{"formula": "NbTaN₂", "sg": "P-6m2", "xc": "PET-OMAD-S (machine-learned potential)", "elastic constant C44 [GPa]": 184.3, "Poisson's ratio (Hill average)": 0.239, "longitudinal speed of sound in a polycrystal [km/s]": 6.926, "transverse speed of sound in a polycrystal [km/s]": 4.057, "elastic Debye temperature [K]": 608.5}
{"formula": "NaBH4", "sg": "P42/nmc", "case": "(001) surface, 14.5 Å film", "xc": "hybrid DFT (HSE06)", "calculated band gap [eV]": 6.93}